DFT results

| compound | symmetry | system | functional | remark | result |
|---|---|---|---|---|---|
| Ge7S2Se4Te | #8 | - | HSEsol | - | calculated widest gap near the Fermi level 0.340 eV; calculated gap between filled and empty levels 0.340 eV |
| H4NI | #129 | neutral vacant H site, 48-atom simulation cell | DD-RSH-CAM | doubtful | calculated widest gap near the Fermi level 3.299 eV |
| calcium metavanadate | #12 | vanadium-site Te, 25% Te doping | HSE06 | - | calculated widest gap near the Fermi level 2.539 eV; calculated gap between filled and empty levels 1.122 eV; net spin moment of the cell 1 μB; largest spin moment on one atom 0.213 μB |
| Ga3Se2S | #156 | S-site P (site 2 of 2), 1 out of 6 | HSE06+D3(BJ) | - | calculated widest gap near the Fermi level 1.356 eV; calculated gap between filled and empty levels 0.000 eV; largest spin moment on one atom 0.228 μB |
| ordered Rb0.5K0.5MgBi | #99 | neutral vacant Rb site, 24-atom simulation cell | HSE06 | - | calculated widest gap near the Fermi level 0.967 eV; calculated gap between filled and empty levels 0.000 eV |
| ordered Mg0.5Zn0.5Se | #8 | Zn-site Cd (site 1 of 4), 1 out of 8 | HSE06 | - | calculated widest gap near the Fermi level 2.749 eV; calculated gap between filled and empty levels 2.749 eV |
| indium gallium aluminum nitride (In2Ga3Al2N7) | #8 | - | LDA | - | calculated widest gap near the Fermi level 1.194 eV; calculated gap between filled and empty levels 1.194 eV |
| MgZn5S5Se | #156 | - | HISS | - | calculated widest gap near the Fermi level 3.183 eV; calculated gap between filled and empty levels 3.183 eV |
| SrIn2I4 | C2/m | - | rVV10 | - | calculated widest gap near the Fermi level 2.239 eV; calculated gap between filled and empty levels 2.239 eV |
| calcium selenate | #64 | - | HSE06 | - | calculated widest gap near the Fermi level 6.003 eV; calculated gap between filled and empty levels 6.003 eV |
| cesium cadmium phosphide (CsCd4P3) | #123 | P-site Te (4-fold site), 1 out of 12 | HSE06 | - | calculated widest gap near the Fermi level 0.730 eV; calculated gap between filled and empty levels 0.000 eV |
| InAl5N3As3 | #8 | neutral Al antisite on the As site (site 2 of 3), 36-atom simulation cell | r²SCAN | - | calculated widest gap near the Fermi level 0.334 eV; calculated gap between filled and empty levels 0.000 eV |
| HgGaAlS3Se | P1 | Sb substituting for Hg, 1 in 5 | HSE06 | doubtful | calculated widest gap near the Fermi level 1.044 eV |
| Bi3InSb2Te9 | - | sheet | HSE06 | - | calculated widest gap near the Fermi level 1.007 eV; calculated gap between filled and empty levels 1.007 eV |
| CuI2O6 | #4 | Cu-site Cr, 1 out of 4 | HISS | doubtful | calculated widest gap near the Fermi level 0.944 eV |
| Mo2SSe3 | - | sheet | OFR2 | - | calculated widest gap near the Fermi level 1.491 eV; calculated gap between filled and empty levels 1.491 eV |